Task: estimate the HSE06 result for AlPbO<sub>3</sub> (space group Pm-3m).
Answer: Poisson's ratio (Hill) 0.299, isotropic aggregate V<sub>P</sub> 5.867 km s⁻¹, aggregate shear-wave velocity V<sub>S</sub> 3.139 km s⁻¹ and Debye temperature (elastic) 477.1 K

Q: What does r²SCAN give for the (110) Pt<sub>3</sub>Ru surface (space group P4/mmm) (5.8 Å thick)?
A: The E<sub>vac</sub> − E<sub>F</sub> is 5.50 eV.

Q: What does HSE06 give for molybdenum at the calcium position in calcium monoaluminate (space group P2<sub>1</sub>/m) (1 out of 4)?
A: The lattice parameter along the a axis is 5.552 Å, the lattice constant b is 3.767 Å, the unit cell dimension c is 7.097 Å and the ΔV/V (per-atom volumes) is 0.857 %.

Task: estimate the CAM-B3LYP result for Te substituting for Se in Ba3SeF3 (space group R-3) (1 in 4) (remark: doubtful).
Answer: computed widest gap in the density of states around E<sub>F</sub> 3.236 eV